DFT results

## vacancy-mediated diffusion of substitutional Pd paired with a vacancy on the Ni sublattice along the Σ3 (111)[1-10] symmetric tilt boundary of CsCl-type NiAl
RPBE results
remark: not checked against measurements; a lower path may exist
migration barrier (along [1-10]): 2.34 eV
migration barrier (along [11-2]): 2.34 eV
migration barrier in the easiest direction minus the bulk's: 0.01 eV
migration barrier in the easiest direction minus the bulk's, plus the segregation energy: -0.38 eV